Q: What does r2SCAN give for a Zn atom (bonded to 4 O; to 5 O without the defect; 3.29 Å from the defect) at interstitial H (charge -1; as a hydroxyl; nearest metals Ga at 2.4 Å, Ga at 2.6 Å, Zn at 2.6 Å, In at 2.7 Å and In at 2.8 Å) in In-Ga-Zn oxide (amorphous, 5:1:3 metal atomic ratio) (remark: not checked against measurements; a learned potential made the glass; it may ionize in a larger cell; metals trap two of the electrons, and in HSE06 such forms are almost never as stable as charge +1; includes a lasting rearrangement of the glass; without the cell's charged background, about 0.2 eV higher per unit of positive charge; with the core hole its sign may differ)?
A: The Zn 1s binding energy shift in the initial-state approximation, relative to the Zn mean in the pristine film is -0.07 eV and the change in the atom's initial-state Zn 1s binding energy on introducing the defect is -0.11 eV.

Task: estimate the rev-vdW-DF2 result for SiHCl2 adsorbed on Si-terminated tetragonal MoSi2(112) precovered with 12.1 O per nm² (1.24 nm² cell) (remark: this method missed its lab check on clean surfaces; the surface itself rearranges; an adsorbed state may be short-lived; the layer has a lower arrangement that the search missed; may include a further rebuilding of the surface).
Answer: ΔE_ads relative to the clean surface (positive = weaker adsorption) 0.71 eV

Task: estimate the HSE06 + Boltzmann transport with a constant relaxation time result for AlZr5Sb3 (space group P6_3/mcm) (r2SCAN lattice parameters and atomic positions) (remark: the same calculation in r2SCAN missed its lab check on Hall coefficients for a constant mean free path).
Answer: initial slope dρ_H/dB of the ordinary Hall resistivity for B ∥ a at 295 K (negative if electron-like) 3.04 ×10⁻¹⁰ m³/C, low-field ordinary Hall coefficient RH at 295 K for B ∥ c -11.2 ×10⁻¹⁰ m³/C and orientationally averaged weak-field ordinary Hall coefficient at 295 K -1.71 ×10⁻¹⁰ m³/C

Q: What does r2SCAN on r2SCAN+rVV10 geometries give for an O atom (bonded to C and Al, and to Ru of the surface) of intact adsorbed AlMe2(OiPr) on Ru(0001), with a quarter layer of O in hcp hollows (2×2) (coverage 0.99 per nm²)?
A: The net Bader charge of the oxygen atom in the ground state is -1.27 e, the atoms-in-molecules (AIM) charge on O with the core vacancy present and its charge counted is -0.79 e and the number of electrons gained by the adsorbate on core-hole formation from Bader analysis, which overestimates the charge transfer is 0.37.

Q: What does harmonic transition-state theory on RPBE//rev-vdW-DF2 give for CH3CH(ads) → CH3C(ads) + H(ads) on Al-terminated γ-TiAl(110)?
A: The log10 of the forward rate constant in s⁻¹ at 200 °C is 9.8, the log10 of the forward rate constant in s⁻¹ at 300 °C is 10.5, the log10 of the forward rate constant in s⁻¹ at 400 °C is 10.9 and the 300 °C reverse rate constant per site at unit coverages, log10(k/s⁻¹) is 6.1.

Task: estimate the scalar-relativistic r2SCAN result for a single gas-phase pair of neutral Mn and W atoms (putative electronic ground state).
Answer: energy of the next electron configuration found above the lowest at 0.3 Å separation 0.69 eV, energy of the next electron configuration found above the lowest at 0.4 Å separation 0.11 eV, energy of the next electron configuration found above the lowest at 0.45 Å separation 0.04 eV, energy of the next electron configuration found above the lowest at 0.5 Å separation 0.12 eV, energy of the next electron configuration found above the lowest at 0.6 Å separation 0.12 eV and energy of the next electron configuration found above the lowest at 0.7 Å separation 0.03 eV

Q: What does optB88-vdW//r2SCAN+rVV10 give for the reaction N-H* + HfCl4 → N-HfCl3* + HCl at a full inhibitor layer of acetic acid (bound by AcOH + NH2* → C2H3O2* + NH3; 4.3 per nm²), less one molecule per cell, on non-crystalline Si3N4 with 4.3 surface NH2 and 4.3 surface NH per square nanometer (1.16 nm² supercell) (remark: not checked against measurements; its edge-sharing tetrahedra may be unusually reactive; one patch of a glass that a learned potential made; the slab has a lower form)?
A: The transition-state level, with the zero of energy at the separated reactants is -0.52 eV, the activation barrier relative to the adsorbed state is 1.53 eV, the change in transition-state energy on inhibition, inhibited minus uninhibited, most favourable site on each surface is 0.70 eV, the reaction energy from the separated reactants to the adsorbed products is -0.69 eV and the overall reaction energy, separated reactants to separated products is -0.61 eV.

Task: estimate the transition-state theory on rev-vdW-DF2//r2SCAN+rVV10 result for the reaction O-H* + SiMe3Cl → O-SiMe3* + HCl (first ligand exchange) on hydroxyl-covered α-Al2O3(0001) surface bearing 15.3 bridging OH groups nm⁻² (1.37 nm² surface cell) (remark: r2SCAN+rVV10 missed its lab check on barriers; a lower path may exist).
Answer: log₁₀ of the first-order rate constant for reaction from the adsorbed state, in s⁻¹, at 100 °C -9.6, log₁₀ of the first-order rate constant for reaction from the adsorbed state, in s⁻¹, at 200 °C -4.8, log₁₀ of the first-order rate constant for reaction from the adsorbed state, in s⁻¹, at 300 °C -1.7 and log₁₀ of the first-order rate constant for reaction from the adsorbed state, in s⁻¹, at 400 °C 0.5